an extra H atom in amorphous Cu60Zr40, in one cell, at the most stable site, with nearby atoms Zr 2.05, Zr 2.06, Zr 2.13, Zr 2.15 Å away by r²SCAN (remark: a learned potential made the glass) → Bader charge of H -0.76 e, rough partial volume of H 1.7 Å³, largest displacement of a host atom (one of Zr) 0.05 Å
H_O (one H in an O vacancy) in amorphous In2O3, modelled in 150-atom cells, q = 0, H–In = 1.86 and 1.96 Å, nearest O at 2.43 Å from H by r²SCAN (remark: a learned potential made the glass) → Bader charge of H -0.48 e